Calculated properties

crystal  space group  system  theory  remark  result
α-Al2O3  R-3c  Hf on Al's site next to Si on Al's site, charge +1, spin 1/2, about C3 symmetry, nucleus: Al with 6 O at 1.81 to 2.01 Å, 3.8 Å from the atom with the most spin, mean of 3 alike  hybrid DFT (HSE06)  this charge is never the stable one  Voronoi spin population of the atom 0.003 electrons; s contribution to the site's PAW-sphere spin magnetisation 0.001 electrons; local p-channel spin population (PAW-sphere projection) 0.001 electrons; d contribution to the site's PAW-sphere spin magnetisation 0.001 electrons
Ge  -  Bi–vacancy pair (E center) (Bi_Ge–v_Ge), at the measured lattice, charge 0, spin 1/2, about Cs symmetry, nucleus: Ge with 4 Ge at 2.45 to 2.48 Å, 2.48 Å from the atom with the most spin, mean of 2 alike  r2SCAN on HSE06 geometries  probably depends on the cell's size; sensitive to the k-mesh  Voronoi spin population of the atom 0.041 electrons
Ga1 P1  -  Te–vacancy complex (Te_P–v_Ga), charge +1, spin 3/2, about C3v symmetry, nucleus: Ga with 4 P at 2.35 to 2.37 Å, 2.36 Å from the atom with the most spin, mean of 3 alike  PBEsol on HSE06 geometries  the ground state is unsure; not a gapped ground state in this method  Voronoi spin population of the atom 0.019 electrons
monoclinic HfO2  P21/c  Al–In complex (Al_Hf–In_Hf), charge -1, spin 1/2, about C1 symmetry, nucleus: Hf with 7 O at 2.03 to 2.28 Å, 3.68 Å from the atom with the most spin  DD-PBE0 on HSE06 geometries  this charge is never the stable one  Voronoi spin population of the atom 0.001 electrons
beta-Si3N4  P63/m  C–Ge complex (C_Si–Ge_Si), charge -1, spin 1/2, about C1 symmetry, nucleus: Si with 4 N at 1.72 to 1.74 Å, 2.49 Å from the atom with the most spin  hybrid DFT (HSE06)  -  Voronoi spin population of the atom 0.034 electrons; s contribution to the site's PAW-sphere spin magnetisation 0.006 electrons; local p-channel spin population (PAW-sphere projection) 0.009 electrons; d contribution to the site's PAW-sphere spin magnetisation 0.008 electrons
wurtzite AlN  P63mc  Y on Al's site next to a vacancy of N, charge -2, spin 1/2, about Cs symmetry, nucleus: Y with 4 N at 2.22 to 2.90 Å, part of the defect and with the most spin  PBEsol on HSE06 geometries  -  Voronoi spin population of the atom 0.239 electrons
Hf1 O4 Zr1  Pc  N–Ta complex (N_O–Ta_Hf), polar orthorhombic phase, Hf and Zr in alternate (001) planes, charge -1, spin 1/2, on the O site with 2 Hf and 2 Zr at a mean 2.19 Å, about C1 symmetry, nucleus: Zr with 7 O at 2.04 to 2.25 Å, 3.46 Å from the atom with the most spin  hybrid DFT (HSE06)  -  Voronoi spin population of the atom 0.011 electrons; s contribution to the site's PAW-sphere spin magnetisation 0.003 electrons; d contribution to the site's PAW-sphere spin magnetisation 0.008 electrons
Mg1 O1  -  Sc–Ti complex (Sc_Mg–Ti_Mg), charge +1, spin 1, about C2v symmetry, nucleus: Sc with 6 O at 2.10 to 2.13 Å, part of the defect, 2.88 Å from the atom with the most spin  DD-PBE0 on HSE06 geometries  -  Voronoi spin population of the atom 0.101 electrons
4H-SiC  P63mc  O on C's site next to S on C's site, 4H polytype, charge +1, spin 1/2, on the hexagonal site of C and the hexagonal site of C, about C1 symmetry, nucleus: Si with 1 O at 1.81 Å and 3 C at 1.84 to 1.87 Å, with the most spin  DD-PBE0 on HSE06 geometries  probably depends on the cell's size; sensitive to the k-mesh  Voronoi spin population of the atom 0.103 electrons
monoclinic ZrO2  P21/c  Ga on Zr's site next to Nb on Zr's site, charge -1, spin 1/2, about C1 symmetry, nucleus: Nb with 7 O at 1.99 to 2.28 Å, part of the defect and with the most spin  PBEsol on HSE06 geometries  -  Voronoi spin population of the atom 0.649 electrons
c-BN  -  vanadium atom occupying a B lattice site, charge +1, spin 1/2, about D2d symmetry, nucleus: V with 4 N at 1.79 Å, part of the defect and with the most spin  r2SCAN on HSE06 geometries  -  Voronoi spin population of the atom 0.923 electrons
diamond cubic Si  Fd-3m  interstitial Re, charge 0, spin 1/2, about D2 symmetry, nucleus: Si with 4 Si at 2.35 to 2.39 Å and 1 Re at 2.72 Å, 2.72 Å from the atom with the most spin, mean of 2 alike, the lower in axial coupling's size of 2 such  r2SCAN on HSE06 geometries  -  Voronoi spin population of the atom 0.004 electrons
cubic In2O3  -  Mo–F complex (Mo_In–F_i), charge 0, spin 1, on the In site with 6 O at a mean 2.19 Å, about C1 symmetry, nucleus: In with 6 O at 2.13 to 2.22 Å, 3.35 Å from the atom with the most spin  DD-PBE0 on HSE06 geometries  -  Voronoi spin population of the atom 0.006 electrons
hexagonal La2O3  P-3m1  Ge–vacancy complex (Ge_La–v_La), charge -1, spin 1/2, about C1 symmetry, nucleus: La with 7 O at 2.35 to 2.69 Å, 2.69 Å from the atom with the most spin  hybrid DFT (HSE06)  this charge is never the stable one  Voronoi spin population of the atom -0.005 electrons; local p-channel spin population (PAW-sphere projection) -0.001 electrons; d contribution to the site's PAW-sphere spin magnetisation -0.002 electrons; f-orbital spin population in the atom's PAW sphere -0.001 electrons
diamond (C)  -  Sn-vacancy complex (Sn_C–v_C), charge -1, spin 1/2, about C2h symmetry, nucleus: C with 3 C at 1.51 Å and 1 Sn at 2.08 Å, 2.84 Å from the atom with the most spin, mean of 2 alike  r2SCAN on HSE06 geometries  -  Voronoi spin population of the atom -0.009 electrons
As1 Ga1  -  C–vacancy complex (C_As–v_As), charge +1, spin 1/2, about Cs symmetry, nucleus: Ga with 4 As at 2.45 to 2.47 Å, 3.99 Å from the atom with the most spin  hybrid DFT (HSE06)  this charge is never the stable one  Voronoi spin population of the atom 0.015 electrons; s contribution to the site's PAW-sphere spin magnetisation 0.003 electrons; local p-channel spin population (PAW-sphere projection) 0.008 electrons; d contribution to the site's PAW-sphere spin magnetisation 0.002 electrons